Relaxed structures from a DFT study of interstitial Cu near the interface of amorphous Al2O3 on amorphous InGaZnO4

They can include metastable forms and reference structures, such as a clean host or a free molecule. Learned potentials proposed many of the starting structures, and made any amorphous part.

A periodic cell (Al52CuGa20In20O158Zn20, charge +3), relaxed in HSE06:
271
Lattice="11 0 0 0 11 0 0 0 25.6374" pbc="T T T"
O 7.563 9.479 0.215
O 0.243 9.911 0.214
Ga 8.303 3.762 0.294
In 2.59 3.959 0.498
O 5.68 7.209 0.638
Zn 6.917 0.247 0.654
Zn 3.524 0.561 0.654
In 9.392 9.083 1.026
Ga 5.681 5.323 1.056
O 8.988 5.326 1.088
In 10.954 6.135 1.139
In 3.565 7.529 1.057
O 1.381 7.722 1.122
O 5.825 3.234 1.164
O 3.831 5.404 1.319
O 9.079 2.679 1.6
Zn 10.989 2.892 1.599
O 3.316 9.849 1.612
O 0.39 0.957 1.72
O 3.056 2.21 1.66
Zn 1.436 9.668 1.8
O 0.924 4.469 2.197
O 5.817 0.304 2.354
O 9.639 7.557 2.507
O 8.78 10.591 2.465
Ga 5.777 2.133 2.56
O 6.364 5.583 2.855
Zn 8.436 5.824 2.919
Ga 10.341 0.318 3.065
O 4.271 7.728 3.075
Ga 2.826 2.029 3.453
Zn 8.83 2.886 3.486
O 0.39 9.752 3.484
In 4.241 9.908 3.479
O 1.021 6.709 3.73
O 7.128 2.112 3.826
O 4.581 2.7 3.894
Zn 4.954 4.707 3.933
Ga 10.732 8.006 3.921
Ga 1.338 4.873 3.977
In 7.332 10.934 4.077
O 2.92 0.394 4.244
Zn 2.835 7.138 4.212
O 9.317 4.552 4.265
In 5.987 7.347 4.261
O 1.658 3.025 4.425
O 10.111 1.486 4.485
O 5.983 9.409 4.459
O 3.201 5.218 4.613
O 7.878 6.903 4.944
Zn 1.559 10.204 5.025
O 2.906 8.835 5.117
Ga 5.709 2.457 5.472
O 6.136 4.268 5.54
O 8.701 10.106 5.455
Zn 0.122 2.988 5.685
O 10.608 8.168 5.728
O 6.586 0.949 5.942
O 0.853 4.925 5.925
In 8.228 5.02 5.918
O 5.092 6.86 6.16
In 9.72 0.572 6.428
In 2.784 4.087 6.408
In 8.614 8.239 6.442
O 4.156 2.418 6.645
Zn 0.254 6.578 6.67
O 0.786 10.786 6.743
In 3.836 8.305 6.872
Zn 2.758 0.959 7.041
O 9.756 2.625 7.093
O 1.529 2.587 7.272
Zn 5.652 5.353 7.312
O 9.367 6.33 7.32
O 4.168 10.397 7.274
O 1.667 7.728 7.618
In 6.358 10.826 7.599
O 7.064 8.842 7.699
O 7.431 4.441 7.783
Ga 0.778 9.345 7.904
O 8.422 0.452 8.124
O 4.005 4.565 8.155
In 8.04 2.556 8.51
Ga 4.371 2.66 8.601
O 6.049 1.867 8.72
O 10.129 9.139 8.745
In 0.176 3.03 8.806
Zn 8.62 5.514 8.953
O 4.173 8.289 8.963
O 3.318 1.103 9.088
Ga 3.884 10.197 9.158
O 5.949 6.08 9.432
O 1.964 9.773 9.365
In 6.276 8.142 9.453
Zn 2.187 7.701 9.557
O 9.353 3.764 9.735
O 10.921 1.195 9.75
O 5.714 10.273 9.778
In 9.369 10.896 9.93
Zn 1.664 0.548 10.101
Ga 4.429 5.238 10.085
O 8.291 7.068 10.148
O 1.434 3.922 10.209
Ga 9.902 7.97 10.212
O 4.327 3.384 10.407
Zn 6.12 1.112 10.548
O 0.41 7.026 10.507
O 8.058 1.418 10.608
O 3.085 6.447 10.693
Ga 2.729 3.066 11.277
Zn 6.967 6.151 11.445
O 9.667 9.409 11.405
In 1.286 5.53 11.61
O 2.185 1.407 11.725
In 9.174 2.688 11.747
O 5.135 5.67 11.917
O 3.602 9.247 11.879
Ga 4.264 7.383 11.993
O 6.109 8.09 12.095
O 5.342 1.044 12.27
O 10.433 4.21 12.461
O 8.049 4.862 12.47
Zn 5.224 10.134 12.507
O 2.599 4.287 12.657
O 10.209 1.14 12.811
Cu 9.548 5.737 12.946
Ga 1.04 1.193 13.116
Ga 9.949 8.991 13.181
O 8.717 7.48 13.331
Ga 2.431 9.073 13.34
Zn 4.255 4.809 13.484
O 3.267 7.257 13.507
O 0.659 8.325 13.519
Ga 5.991 1.994 13.64
O 7.871 2.269 13.631
O 0.243 5.844 13.732
Ga 6.929 8.165 13.853
O 1.677 10.716 13.92
O 5.883 3.797 13.96
Al 7.698 4.084 14.127
O 6.484 9.972 14.068
O 1.005 2.591 14.249
Al 0.08 4.081 14.291
O 9.552 9.918 14.689
In 9.339 1.037 14.792
O 9.397 3.867 14.916
Al 0.635 7.151 14.87
O 7.482 5.597 15.086
O 3.24 9.196 15.085
O 5.767 7.526 15.244
O 5.415 1.376 15.315
Al 3.715 7.467 15.324
O 4.165 5.652 15.36
Al 6.27 10.829 15.621
O 2.045 6.744 15.743
Al 2.072 10.395 15.681
O 3.141 3.364 15.799
Al 5.848 5.679 15.881
O 10.227 7.25 15.886
Al 1.442 2.528 16.046
O 0.783 4.314 15.976
Al 2.544 5.021 16.11
O 7.868 0.318 16.2
Al 8.614 6.496 16.218
O 2.256 1 16.274
O 8.131 8.264 16.305
Al 9.838 9.005 16.28
O 0.578 9.599 16.324
O 10.54 1.91 16.365
Al 4.653 2.688 16.381
Al 9.696 3.486 16.739
O 5.778 4.061 16.755
O 5.556 9.724 16.769
Al 6.493 8.189 16.959
O 8.041 2.766 17.278
O 8.904 5.078 17.254
O 4.009 7.641 17.3
O 6.704 6.36 17.389
O 2.778 10.155 17.623
Al 7.254 4.285 17.698
Al 7.894 1.102 17.791
O 4.33 1.893 17.895
O 2.552 5.194 17.868
Al 4.233 9.3 17.855
O 1.545 2.585 18.016
Al 1.049 9.578 18.045
Al 2.66 1.057 18.123
Al 2.763 6.865 18.348
O 10.152 9.098 18.372
O 10.325 3.472 18.489
O 1.386 7.941 18.535
O 6.489 0.492 18.639
O 9.363 0.784 18.706
Al 10.923 1.775 18.684
Al 1.185 4.293 18.662
O 6.738 8.473 18.718
O 0.908 0.192 18.791
O 0.126 5.717 18.84
Al 9.467 5.035 19.211
Al 7.213 6.773 19.195
Al 10.721 7.406 19.22
O 8.963 6.837 19.263
O 7.466 4.742 19.377
Al 5.127 1.491 19.469
O 4.555 9.337 19.625
Al 9.488 10.267 19.608
Al 6.383 9.945 19.811
O 3.351 0.875 19.853
O 3.463 6.731 19.957
O 0.484 1.897 20.432
O 5.982 2.795 20.441
O 1.881 4.235 20.35
O 5.947 6.381 20.37
O 8.014 10.155 20.483
Al 0.999 0.173 20.7
Al 6.136 4.614 20.827
Al 4.847 7.758 20.76
O 2.087 9.744 20.815
O 5.572 0.345 20.87
O 9.777 4.715 20.929
O 0.122 7.468 20.943
Al 3.769 10.468 20.942
O 10.477 10.317 21.015
Al 2.949 5.471 21.076
O 6.212 8.788 21.432
Al 1.296 2.993 21.488
O 4.37 4.561 21.649
Al 6.598 1.665 21.819
Al 0.054 5.79 21.804
Al 1.666 8.169 21.756
O 3.614 8.248 22.004
O 1.815 6.286 22.148
Al 7.596 9.627 22.127
O 8.261 2.354 22.239
O 7.185 4.857 22.314
Al 8.875 4.211 22.39
O 0.994 0.45 22.5
O 2.679 2.447 22.506
O 0.425 3.979 22.627
O 3.862 10.939 22.742
Al 10.604 10.229 22.837
Al 4.132 3.354 22.926
O 6.987 0.11 22.987
O 9.065 9.08 22.963
O 5.599 2.387 23.123
O 9.776 5.953 23.061
O 0.759 8.847 23.247
Al 2.453 0.837 23.294
O 5.032 6.463 23.591
Al 4.142 7.925 23.635
Al 6.578 5.772 23.716
Al 5.346 10.85 23.724
Al 9.277 7.469 23.75
Al 8.701 1.735 23.857
O 9.991 0.534 24.145
O 9.311 3.555 24.195
O 7.58 7.18 24.185
O 5.359 9.143 24.229
Al 0.102 3.923 24.323
O 4.058 3.476 24.687
O 2.822 8.065 24.763
O 2.123 0.52 24.949
Al 5.711 2.646 25.019
Al 1.031 8.398 24.994
O 6.694 4.632 25.111
O 5.19 0.814 25.224
O 7.499 1.968 25.167
O 1.003 5.118 25.224
O 10.268 7.659 25.212
Al 6.546 8.232 25.181
O 0.565 2.559 25.324
Al 0.416 0.739 25.474

A periodic cell (Al52CuGa20In20O158Zn20, charge +2, net moment 1 μB), relaxed in HSE06:
271
Lattice="11 0 0 0 11 0 0 0 25.6374" pbc="T T T"
O 7.57 9.475 0.218
O 0.252 9.909 0.222
Ga 8.308 3.758 0.298
In 2.592 3.956 0.499
O 5.691 7.207 0.648
Zn 6.913 0.239 0.655
Zn 3.53 0.555 0.656
In 9.398 9.078 1.036
Ga 5.686 5.32 1.066
O 8.989 5.327 1.082
In 10.957 6.133 1.138
In 3.572 7.525 1.062
O 1.387 7.716 1.12
O 5.833 3.227 1.174
O 3.835 5.402 1.309
O 9.083 2.681 1.609
Zn 10.994 2.889 1.608
O 3.329 9.836 1.607
O 0.391 0.955 1.724
O 3.06 2.206 1.655
Zn 1.448 9.656 1.809
O 0.928 4.473 2.194
O 5.827 0.298 2.352
O 9.649 7.545 2.513
O 8.795 10.572 2.484
Ga 5.8 2.124 2.573
O 6.371 5.575 2.865
Zn 8.44 5.813 2.919
Ga 10.358 0.304 3.076
O 4.277 7.714 3.083
Ga 2.838 2.02 3.449
Zn 8.846 2.87 3.503
O 0.406 9.738 3.49
In 4.255 9.894 3.481
O 1.04 6.707 3.736
O 7.146 2.092 3.84
O 4.593 2.683 3.901
Ga 10.738 7.993 3.934
Zn 4.976 4.69 3.961
Ga 1.352 4.868 3.978
In 7.348 10.921 4.103
O 2.922 0.374 4.215
Zn 2.853 7.13 4.242
O 9.312 4.555 4.259
In 5.992 7.335 4.286
O 1.654 3.015 4.398
O 6 9.395 4.447
O 10.117 1.468 4.491
O 3.213 5.202 4.614
O 7.879 6.906 4.981
Zn 1.583 10.186 5.037
O 2.938 8.826 5.141
Ga 5.707 2.435 5.497
O 8.703 10.097 5.496
O 6.148 4.244 5.554
Zn 0.143 2.965 5.686
O 10.612 8.16 5.735
O 6.553 0.905 5.946
O 0.866 4.918 5.92
In 8.239 5.015 5.927
O 5.086 6.843 6.176
In 2.795 4.085 6.422
In 9.738 0.561 6.459
In 8.623 8.236 6.501
O 4.154 2.409 6.654
Zn 0.277 6.574 6.674
O 0.798 10.769 6.743
In 3.846 8.292 6.92
Zn 2.761 0.946 7.079
O 9.752 2.619 7.071
O 1.529 2.569 7.241
O 9.397 6.324 7.32
O 4.166 10.384 7.305
Zn 5.673 5.365 7.358
O 1.683 7.721 7.625
In 6.367 10.81 7.638
O 7.447 4.458 7.792
O 7.066 8.818 7.775
Ga 0.777 9.335 7.916
O 8.421 0.45 8.142
O 4.006 4.562 8.156
In 8.062 2.566 8.518
Ga 4.384 2.662 8.611
O 6.066 1.881 8.71
O 10.118 9.119 8.73
In 0.203 3.021 8.802
Zn 8.679 5.514 8.953
O 4.195 8.283 9.015
O 3.324 1.107 9.104
Ga 3.889 10.187 9.194
O 1.965 9.757 9.367
O 5.94 6.055 9.458
O 10.947 1.143 9.641
Zn 2.155 7.687 9.588
In 6.293 8.145 9.578
O 9.4 3.781 9.69
O 5.714 10.312 9.801
In 9.367 10.916 9.959
Zn 1.666 0.524 10.114
O 1.523 3.91 10.131
Ga 4.397 5.242 10.104
O 8.292 7.038 10.173
Ga 9.896 7.965 10.22
O 4.365 3.383 10.414
O 0.391 6.992 10.485
Zn 6.138 1.157 10.559
O 8.078 1.474 10.606
O 3.054 6.432 10.71
Ga 2.755 3.042 11.267
Zn 6.968 5.937 11.376
O 9.67 9.418 11.393
In 1.215 5.446 11.612
O 2.155 1.402 11.721
In 9.161 2.759 11.783
O 5.129 5.712 11.939
O 3.525 9.279 11.853
Ga 4.223 7.409 11.974
O 6.026 8.196 11.997
O 5.307 1.08 12.256
O 10.573 4.116 12.397
O 8.03 4.698 12.415
Zn 5.17 10.166 12.454
O 2.627 4.259 12.636
O 10.179 1.121 12.806
Cu 9.535 5.771 12.883
Ga 1.002 1.2 13.113
Ga 9.898 9.013 13.196
O 8.62 7.589 13.328
Ga 2.396 9.094 13.341
Zn 4.249 4.811 13.482
O 3.259 7.296 13.511
O 0.626 8.348 13.507
Ga 5.961 1.993 13.653
O 7.832 2.23 13.675
O 0.315 5.822 13.717
Ga 6.883 8.217 13.767
O 1.665 10.738 13.931
O 5.856 3.793 13.989
O 6.43 10.01 14.042
Al 7.691 4.066 14.097
Al 0.087 4.078 14.22
O 1.003 2.573 14.271
O 9.557 9.956 14.711
In 9.329 1.065 14.801
Al 0.656 7.126 14.817
O 9.406 3.84 14.88
O 7.49 5.584 15.062
O 3.229 9.216 15.092
O 5.78 7.541 15.211
O 5.374 1.377 15.324
Al 3.71 7.486 15.32
O 4.158 5.67 15.354
Al 6.251 10.843 15.609
Al 2.064 10.415 15.682
O 3.127 3.384 15.806
Al 5.851 5.683 15.848
O 2.043 6.767 15.76
O 10.244 7.265 15.829
Al 1.436 2.535 16.05
O 0.75 4.308 15.983
Al 2.523 5.038 16.106
Al 8.641 6.509 16.149
O 7.842 0.339 16.198
O 2.265 1.013 16.289
O 8.162 8.262 16.345
Al 9.855 9.009 16.259
O 0.579 9.626 16.344
O 10.547 1.908 16.406
Al 4.645 2.709 16.378
Al 9.74 3.527 16.709
O 5.779 4.071 16.747
O 5.564 9.727 16.765
Al 6.507 8.191 16.94
O 8.923 5.114 17.227
O 8.065 2.794 17.268
O 4.01 7.653 17.298
O 6.685 6.363 17.375
O 2.787 10.171 17.646
Al 7.269 4.315 17.661
Al 7.893 1.13 17.778
Al 4.24 9.307 17.849
O 4.332 1.919 17.902
O 2.542 5.205 17.867
O 1.551 2.595 18.027
Al 2.665 1.073 18.126
Al 1.056 9.589 18.055
Al 2.761 6.876 18.337
O 10.166 9.103 18.4
O 10.334 3.5 18.485
O 6.494 0.511 18.643
O 1.393 7.955 18.552
O 9.354 0.797 18.708
Al 10.917 1.788 18.652
Al 1.177 4.304 18.66
O 6.727 8.477 18.713
O 0.904 0.203 18.799
O 0.129 5.738 18.859
Al 9.467 5.051 19.205
Al 7.212 6.779 19.174
Al 10.717 7.427 19.23
O 8.959 6.847 19.284
O 7.47 4.752 19.355
Al 5.134 1.507 19.466
O 4.557 9.35 19.628
Al 9.492 10.283 19.606
Al 6.386 9.956 19.801
O 3.355 0.894 19.86
O 3.469 6.737 19.948
O 0.474 1.91 20.425
O 5.991 2.806 20.447
O 1.883 4.242 20.351
O 5.954 6.389 20.367
O 8.016 10.157 20.48
Al 0.993 0.19 20.697
Al 4.85 7.766 20.748
Al 6.148 4.624 20.815
O 2.089 9.761 20.826
O 5.577 0.357 20.872
O 9.776 4.721 20.927
Al 3.771 10.485 20.936
O 0.119 7.484 20.957
O 10.472 10.334 21.023
Al 2.954 5.479 21.068
O 6.21 8.796 21.437
Al 1.296 2.998 21.481
O 4.375 4.571 21.649
Al 6.602 1.672 21.818
Al 0.054 5.797 21.796
Al 1.669 8.177 21.756
O 3.616 8.241 22.003
O 1.816 6.289 22.143
Al 7.6 9.629 22.121
O 8.266 2.356 22.242
O 7.191 4.859 22.314
Al 8.883 4.213 22.389
O 0.993 0.466 22.502
O 2.682 2.455 22.506
O 0.421 3.976 22.626
O 3.865 10.942 22.742
Al 10.607 10.236 22.837
Al 4.137 3.361 22.923
O 6.993 0.112 22.989
O 9.066 9.082 22.964
O 5.604 2.391 23.126
O 9.782 5.955 23.063
Al 2.456 0.844 23.293
O 0.766 8.857 23.253
O 5.038 6.462 23.609
Al 4.147 7.924 23.634
Al 6.584 5.768 23.718
Al 5.351 10.848 23.721
Al 9.281 7.471 23.75
Al 8.703 1.734 23.86
O 9.994 0.533 24.152
O 9.314 3.554 24.199
O 7.586 7.175 24.189
O 5.364 9.142 24.232
Al 0.105 3.92 24.323
O 4.061 3.475 24.688
O 2.828 8.064 24.764
O 2.128 0.52 24.948
Al 5.715 2.647 25.023
Al 1.038 8.4 24.997
O 6.695 4.625 25.114
O 5.194 0.812 25.222
O 7.503 1.965 25.171
O 1.006 5.117 25.221
O 10.272 7.662 25.213
Al 6.551 8.227 25.183
O 0.568 2.559 25.329
Al 0.422 0.737 25.48

A periodic cell (Al52CuGa20In20O158Zn20, charge +2, net moment 1 μB), relaxed in HSE06:
271
Lattice="11 0 0 0 11 0 0 0 25.6374" pbc="T T T"
O 7.572 9.476 0.226
O 0.258 9.921 0.234
Ga 8.305 3.764 0.299
In 2.591 3.965 0.494
O 5.683 7.202 0.623
Zn 6.926 0.243 0.675
Zn 3.541 0.565 0.676
In 9.404 9.092 1.04
Ga 5.688 5.322 1.055
O 8.984 5.34 1.066
In 10.957 6.145 1.137
In 3.575 7.531 1.07
O 1.394 7.727 1.125
O 5.849 3.245 1.167
O 3.838 5.406 1.307
O 9.089 2.696 1.607
Zn 0 2.909 1.618
O 3.327 9.854 1.625
O 0.397 0.975 1.731
O 3.075 2.224 1.657
Zn 1.45 9.663 1.822
O 0.926 4.5 2.187
O 5.826 0.32 2.357
O 9.655 7.557 2.511
O 8.786 10.601 2.466
Ga 5.793 2.146 2.567
O 6.378 5.6 2.845
Zn 8.439 5.832 2.905
Ga 10.351 0.323 3.071
O 4.28 7.734 3.078
Ga 2.847 2.046 3.453
Zn 8.848 2.899 3.501
O 0.395 9.757 3.488
In 4.239 9.914 3.503
O 1.051 6.733 3.739
O 7.145 2.127 3.83
O 4.599 2.715 3.893
Zn 4.978 4.724 3.945
Ga 10.739 8.005 3.938
Ga 1.349 4.895 3.974
In 7.347 10.949 4.099
O 2.918 0.409 4.244
O 9.324 4.585 4.244
Zn 2.869 7.145 4.26
In 6.005 7.37 4.263
O 1.639 3.04 4.363
O 5.996 9.429 4.447
O 10.108 1.491 4.479
O 3.212 5.214 4.596
O 7.887 6.945 4.966
Zn 1.565 10.205 5.041
O 2.932 8.857 5.133
Ga 5.751 2.48 5.476
O 6.168 4.296 5.527
O 8.713 10.111 5.468
Zn 0.163 2.971 5.665
O 10.62 8.176 5.737
O 6.609 0.955 5.946
O 0.873 4.936 5.926
In 8.258 5.059 5.914
O 5.053 6.882 6.114
In 9.745 0.571 6.439
In 2.815 4.114 6.412
In 8.627 8.267 6.503
O 4.199 2.438 6.618
Zn 0.275 6.591 6.687
O 0.771 10.777 6.735
In 3.855 8.33 6.914
Zn 2.822 0.982 7.018
O 9.799 2.625 7.072
O 1.562 2.561 7.184
Zn 5.679 5.428 7.315
O 9.382 6.364 7.317
O 4.175 10.431 7.267
O 1.697 7.74 7.624
In 6.387 10.864 7.636
O 7.477 4.462 7.762
O 7.067 8.874 7.761
Ga 0.784 9.351 7.917
O 8.462 0.475 8.146
O 4.026 4.574 8.113
In 8.115 2.605 8.49
Ga 4.436 2.715 8.571
O 6.118 1.925 8.675
O 10.137 9.118 8.748
In 0.256 3.041 8.757
Zn 8.594 5.598 8.955
O 4.19 8.357 9.01
O 3.355 1.178 9.081
O 5.951 6.156 9.234
Ga 3.891 10.252 9.154
O 1.972 9.813 9.341
Zn 2.184 7.68 9.577
In 6.302 8.193 9.568
O 10.979 1.226 9.718
O 9.46 3.872 9.657
O 5.71 10.402 9.774
In 9.422 10.943 9.942
O 1.648 3.896 10.032
Zn 1.71 0.582 10.1
Ga 4.553 5.303 10.073
O 8.318 7.12 10.197
Ga 9.967 7.99 10.287
O 4.492 3.443 10.384
Zn 6.194 1.245 10.533
O 0.432 6.941 10.465
O 8.147 1.549 10.602
O 3.131 6.422 10.677
Ga 2.88 3.07 11.218
O 9.881 9.499 11.396
In 1.157 5.308 11.541
O 2.305 1.416 11.725
In 9.239 2.922 11.655
Zn 7.224 6.226 11.715
O 3.401 9.337 11.809
O 5.324 5.837 11.856
Ga 4.219 7.471 11.862
O 5.875 8.435 11.882
O 5.31 1.18 12.21
Zn 5.063 10.288 12.297
O 0.009 3.535 12.356
O 8.38 4.771 12.527
O 2.731 4.297 12.585
O 10.287 0.832 12.85
Ga 1.073 1.347 13.038
O 8.042 7.453 13.098
Ga 10.576 9.895 13.099
Ga 2.433 9.039 13.335
Zn 4.359 4.915 13.376
Cu 9.388 6.282 13.408
O 0.67 8.307 13.419
O 3.406 7.309 13.488
Ga 5.984 2.027 13.64
O 7.866 2.205 13.64
O 0.209 5.675 13.57
Ga 6.632 8.358 13.733
O 5.944 3.847 13.898
O 1.414 10.654 13.862
Al 7.785 4.04 14.078
O 6.232 10.109 14.053
Al 0.109 3.944 14.156
O 1.073 2.486 14.38
Al 0.656 7.015 14.634
O 9.48 9.968 14.559
In 9.289 1.108 14.846
O 9.454 3.715 14.879
O 7.515 5.516 15.104
O 3.135 9.196 15.092
O 5.372 1.453 15.325
O 4.168 5.64 15.348
Al 3.709 7.458 15.324
O 5.75 7.56 15.261
O 10.084 7.165 15.442
O 2.004 6.698 15.63
Al 6.17 10.891 15.638
Al 1.943 10.35 15.699
Al 5.859 5.655 15.846
O 3.119 3.356 15.862
Al 9.797 8.938 15.928
O 0.721 4.271 15.978
Al 1.456 2.492 16.12
Al 2.507 5.005 16.089
O 7.802 0.307 16.198
Al 8.545 6.475 16.247
O 2.242 0.936 16.289
Al 4.634 2.709 16.43
O 8.207 8.268 16.397
O 0.446 9.537 16.355
O 10.56 1.854 16.469
Al 9.813 3.515 16.713
O 5.783 4.065 16.782
O 5.514 9.732 16.787
Al 6.516 8.228 16.947
O 8.961 5.074 17.242
O 8.097 2.744 17.255
O 6.767 6.38 17.34
O 3.962 7.615 17.286
O 2.701 10.086 17.641
Al 7.304 4.242 17.666
Al 7.898 1.085 17.793
O 2.512 5.193 17.849
O 4.314 1.854 17.915
Al 4.183 9.27 17.857
O 1.564 2.561 18.042
Al 2.634 0.994 18.148
Al 0.956 9.526 18.104
Al 2.754 6.838 18.372
O 10.353 3.476 18.506
O 1.384 7.892 18.554
O 10.229 9.064 18.649
O 6.49 0.483 18.656
O 9.344 0.765 18.74
Al 10.907 1.752 18.657
Al 1.18 4.275 18.689
O 6.726 8.461 18.718
O 0.897 0.183 18.807
O 0.133 5.709 18.92
Al 9.476 5.015 19.24
Al 7.219 6.763 19.178
O 7.473 4.71 19.349
O 8.957 6.802 19.299
Al 10.714 7.404 19.311
Al 5.116 1.457 19.485
O 4.541 9.308 19.628
Al 9.483 10.277 19.689
Al 6.374 9.93 19.818
O 3.343 0.825 19.872
O 3.478 6.702 19.969
O 5.954 6.356 20.347
O 0.483 1.901 20.431
O 5.982 2.768 20.449
O 1.908 4.216 20.364
O 7.99 10.147 20.515
Al 0.983 0.183 20.727
Al 6.146 4.591 20.81
Al 4.855 7.733 20.762
O 2.045 9.728 20.838
O 5.564 0.316 20.886
O 9.774 4.689 20.962
O 0.106 7.447 21.031
Al 3.746 10.414 20.968
Al 2.962 5.453 21.096
O 10.44 10.395 21.107
O 6.212 8.755 21.444
Al 1.311 2.974 21.497
O 4.39 4.547 21.652
Al 6.601 1.637 21.824
Al 0.068 5.759 21.843
Al 1.654 8.162 21.792
O 3.619 8.274 21.998
O 1.84 6.278 22.17
Al 7.59 9.604 22.15
O 8.258 2.338 22.252
O 7.183 4.847 22.308
Al 8.862 4.189 22.406
O 1.01 0.474 22.53
O 2.703 2.442 22.511
O 0.461 3.977 22.639
O 3.862 10.923 22.762
Al 4.152 3.346 22.929
Al 10.608 10.249 22.887
O 6.99 0.097 23.002
O 9.064 9.073 22.994
O 5.607 2.365 23.132
O 9.788 5.927 23.103
Al 2.472 0.844 23.317
O 0.768 8.865 23.279
O 5.035 6.471 23.555
Al 4.152 7.936 23.632
Al 6.576 5.771 23.704
Al 5.351 10.852 23.738
Al 9.286 7.458 23.765
Al 8.704 1.727 23.872
O 9.998 0.538 24.18
O 9.319 3.539 24.196
O 7.583 7.172 24.183
O 5.374 9.143 24.233
Al 0.105 3.932 24.33
O 4.071 3.478 24.689
O 2.838 8.07 24.768
O 2.139 0.531 24.971
Al 5.722 2.647 25.026
Al 1.046 8.408 25.014
O 6.694 4.626 25.095
O 5.198 0.815 25.236
O 7.506 1.965 25.18
O 1.009 5.133 25.218
O 10.276 7.669 25.225
Al 6.56 8.231 25.184
O 0.581 2.575 25.337
Al 0.433 0.752 25.499
